An Al-for-La substitution in hexagonal La2O3 (P-3m1) (charge 0, C3 but nearly C3v symmetry, local vibrational mode: the 3rd highest of 3, mainly a stretch of O-Al) was studied in r²SCAN (remark: its lab check passed, but had no case like this), where its harmonic wavenumber equals 608 cm-1.

the gas-phase dissociative ionization e⁻ + LaMe → La + CH3⁺ + 2 e⁻ was studied in PBE0-D3(BJ)//ωB97X-D3(BJ) (remark: not checked against measurements; an atom's spin-orbit lowering may be too small), where its thermochemical threshold energy at 0 K equals 12.61 eV.

Within detailed balance with unit sticking on r²SCAN+rVV10//rev-vdW-DF2, PH3 surface species on a RuAl(100) slab with aluminum termination (remark: the same calculation in rev-vdW-DF2 missed its lab check on binding energies) is found to have a log10 of the desorption rate constant in s⁻¹ (200 °C) of 8.3, a log10 of the desorption rate constant in s⁻¹ (300 °C) of 9.8 and a log10 of the desorption rate constant in s⁻¹ (400 °C) of 10.8.

Within ωB97M(2)//PBE0-D3(BJ), the gas-phase reaction MoO2(NH2)2 → MoO2(NH2) + NH2 (remark: not checked against measurements) is found to have a bond dissociation enthalpy at 298 K of 372.7 kJ/mol.

MoO2Cl2 adsorbed on a full inhibitor layer of pivalic acid (bound by tBuCOOH + NH2* → C5H9O2* + NH3; 3.4 per nm²) on amorphous Si3N4 surface with 4.3 NH2 nm⁻² and 4.3 NH nm⁻² (simulation cell cross-section 1.16 nm²) was studied in r²SCAN+rVV10 (remark: not checked against measurements; one patch of a glass that a learned potential made; the slab has a lower form), where its molecular adsorption energy (negative if bound) equals -0.34 eV.

A surface Ru atom (bonded to 9 Ru, and to O of the adsorbate; 0.1 Å above the adsorbate-free surface's top heavy atom; one of 3 alike) beside intact adsorbed RuO4 on bare Ru(0001) (coverage 0.99 per nm²) was studied in r²SCAN on r²SCAN+rVV10 geometries (remark: partly dissociated, with a bond stretched by over 18%; at best metastable, as a reacted form is lower), where its Bader charge of Ru (ground state) equals 0.20 e, its Bader charge of Ru (with the core hole, counting its charge) equals -0.09 e and its range of the initial-state Ru 3d5/2 shifts over the like atoms (highest less lowest) equals 0.13 eV.

The reaction aniline → NHPh* + H* (by N-H scission) on bare Co(0001) (0.84 nm² cell) was studied in optB88-vdW//r²SCAN+rVV10 (remark: r2SCAN+rVV10 missed its lab check on barriers), where its activation barrier (from the adsorbed state) equals 0.85 eV and its transition-state energy (relative to the separated reactants) equals -0.77 eV.

The reaction SiH3Cl(g) → SiH3* + Cl* (dissociative adsorption; SiH3 goes to the Si rest atom and Cl to the Si adatom) at an adatom and the nearest rest atom (bare Si and bare Si) on clean Si(111)-2×2 with adatoms (slab area 1.54 nm² per cell) was studied in r²SCAN+rVV10, where its zero-point correction to the activation barrier (from the adsorbed state) equals 0.00 eV, its zero-point correction to the transition-state energy (relative to the separated reactants) equals 0.01 eV, its zero-point correction to the adsorption energy before reaction equals 0.01 eV and its zero-point correction to the reaction energy (from the separated reactants to the product) equals 0.02 eV.

Within ωB97M-V/SMD//B3LYP-D4, the aqueous cleavage of the Si-O bond of Si-OH at a corner of the cage Si4O6, whose other corners bear H (a cluster model of SiO2) by HF (3 added explicit waters, c(etchant) = 1 mol/L, along the associative path) (remark: this method missed its lab check) is found to have a Gibbs energy of the third intermediate relative to the separated reactants (adduct, 25 °C) of 12.1 kJ/mol and a Gibbs energy of the fourth transition state relative to the separated reactants (Si-O breaks and H transfer, 25 °C) of 31.9 kJ/mol.

The reaction H2(g) → H* + H* (dissociative adsorption; H goes to the Al rest atom and H to the Al adatom) at an adatom and the nearest rest atom (bare Al and bare Al) on clean 2×2-reconstructed AlN(0001) with aluminum adatoms (slab area 1.00 nm² per cell) was studied in r²SCAN+rVV10, where its length of the new H-Al bond in the product (shorter of two) equals 1.58 Å and its length of the new H-Al bond in the product (longer of two) equals 1.76 Å.

Within scalar-relativistic PBE0, an isolated Cl⁰–Sr⁰ atom pair (lowest state found, E(AB) − E(A) − E(B)) (remark: not checked against measurements) is found to have an interaction energy (0.2 Å apart) of 11746.9 eV, an interaction energy (0.25 Å apart) of 7188.2 eV, an interaction energy (0.3 Å apart) of 4692.7 eV, an interaction energy (0.35 Å apart) of 3247.6 eV, an interaction energy (0.4 Å apart) of 2347.2 eV and an interaction energy (0.45 Å apart) of 1700.6 eV.

An O atom (bonded to 3 In and 1 Ga; 3.32 Å from the defect) at an O vacancy holding one H (charge -1; as H on metal; the missing O was bonded to 2 In and 1 Ga; nearest metals In at 1.4 Å, In at 1.9 Å, Ga at 2.2 Å, In at 3.4 Å and In at 3.4 Å) in amorphous In-Ga-O with In:Ga = 2:1 was studied in LAK on r²SCAN geometries (remark: such values missed their lab check; a learned potential made the glass; metals trap two of the electrons, and in HSE06 such forms are almost never as stable as charge +1), where its quadrupole coupling C_Q of ¹⁷O equals -2.81 MHz.

Within GGA-PBEsol, perovskite SrTiO3 with 1 Ti vacancy and 2 O vacancies in 8 formula units (lowest arrangement found, stress-free, space group P1, pseudocubic axes a ≤ b ≤ c) (remark: not checked against measurements; omits the quantum motion that keeps real SrTiO3 non-polar; includes local shifts around the defects) is found to have a mean polar displacement of Ti along a of 0.040 Å, a mean polar displacement of Ti along b of 0.065 Å and a mean polar displacement of Ti along c of 0.038 Å.

the reaction NbCp(CO)4* → Nb(CO)4* + (Cp)* on Si-terminated NbSi2(10-12) was studied in harmonic transition-state theory on RPBE//rev-vdW-DF2 (remark: the surface itself rearranges; the barrier may be far too high, as the path may not begin at the reactant's lowest pose), where its log10 of the backward rate constant in s⁻¹ (300 °C, per site at unit coverages) equals -3.4.

One O atom captured by the Si monovacancy in Ni2Si (Pnma) (O with 1 Si and 4 Ni neighbors, incl. Si vacancy formation, μ_O from H2O with H2 as product, μ_Si from pure Si) was studied in r²SCAN (remark: not checked against measurements), where its solution energy (without zero-point energy) equals 3.88 eV and its solution energy (with zero-point energy) equals 3.66 eV.

An O atom (bonded to 1 In, 1 Ga and 2 Zn; 3.28 Å from the defect) at an O vacancy (charge +2; the missing O was bonded to 1 Ga and 2 Zn; nearest metals Zn at 2.1 Å, Zn at 3.1 Å, Zn at 3.3 Å, Zn at 3.4 Å and In at 3.4 Å) in InGaZnO4 (amorphous, low density, 5.24 g/cm³) was studied in HSE06 on r²SCAN geometries (remark: such values missed their lab check; a learned potential made the glass; includes a lasting rearrangement of the glass), where its quadrupole coupling C_Q of ¹⁷O equals 1.18 MHz.

Within r²SCAN, N trapped at a vacancy of Rh in RhAl (Pm-3m) (N next to 4 Al and 1 Rh) is found to have a Bader charge of N of -2.16 e and a Bader volume of N of 13.2 Å³.

A Zn atom (neighbours O at 1.87, 1.90, 2.00 and 2.11 Å; nearest metal In at 2.90 Å) in amorphous InGaZnO_x (In/Ga/Zn molar ratio 4/1/1) (defect-free, melt-quenched sample 1) was studied in HSE06 ΔSCF on r²SCAN geometries (remark: not checked against measurements; a learned potential made the glass), where its core-level Zn 2p binding-energy shift (relative to its element's mean in the defect-free film) equals 0.10 eV.

the dissociation of an isolated RuFCl3 molecule into RuFCl2 and Cl⁻ upon capture of a free electron was studied in ωB97M-V//ωB97X-D3(BJ) (remark: not checked against measurements; a ground state's spin is unsure), where its thermochemical threshold energy at 0 K equals -1.31 eV.

Within GGA-PBEsol, layered Y-doped Pca2₁ HfO2, Y on 6.25% of cation sites filling adjacent cation planes ⊥ b in turn, with compensating vacancies on 1.56% of O sites (crossing pathway (O through the cation planes, via Pbcm), uniform ferroelectric switching in a Hf30Y2O63 supercell at zero stress) (remark: the same calculation in r2SCAN+rVV10 missed its lab check; real films switch at far lower fields) is found to have an intrinsic coercive field from the path's steepest slope (forward) of 18.7 MV/cm and an intrinsic coercive field from the path's steepest slope (backward) of 18.6 MV/cm.

Within HSE06 on r²SCAN geometries, an O atom (bonded to 4 In; 3.70 Å from the defect) at an O vacancy (charge 0; the missing O was bonded to 4 In; nearest metals In at 2.0 Å, In at 2.0 Å, In at 2.4 Å, In at 2.7 Å and In at 4.0 Å) in In2O3 in the amorphous state (remark: such values missed their lab check; a learned potential made the glass; it may ionize in a larger cell) is found to have a quadrupole coupling C_Q of ¹⁷O of -1.87 MHz.

An As-for-N substitution paired with a Ga-site vacancy in GaN (charge -2, spin 1/2, about Cs symmetry, nucleus: Ga with 3 N at 1.94 to 1.97 Å and 1 As at 2.37 Å, 2.37 Å from the atom with the most spin) was studied in HSE, where its quadrupole coupling eQVzz/h of ⁶⁹Ga equals -9.08 MHz, its field-gradient asymmetry η equals 0.86, its net spin on the atom (in its Voronoi cell) equals 0.045 electrons, its net s spin on the atom (in its PAW sphere) equals 0.004 electrons, its net p spin on the atom (in its PAW sphere) equals 0.012 electrons and its net d spin on the atom (in its PAW sphere) equals 0.004 electrons.

interstitial H at the interfaces of Si3N4 on both polar surfaces of GaN (within amorphous Si3N4, 1.8 Å from interface 2, where it meets the (000-1) nitrogen face of GaN, attached to 1 N at charge +1 versus 1 Si at charge -1) was studied in TASK (remark: one site in one model; a metastable level in HSE06; the H stays a proton, with its electrons on the stack's own atoms; its depth differs with its charge; the same calculation in HSE06 missed its lab check), where its transition level above valence band of GaN (0/-1) equals 2.42 eV.

gaseous ZnEt(NMe2) (name: (dimethylamido)(ethyl)zinc) was studied in PBE0-D3(BJ)//ωB97X-D3(BJ) (remark: not checked against measurements; a structure keeps a stray imaginary mode), where its adiabatic ionization energy equals 7.13 eV.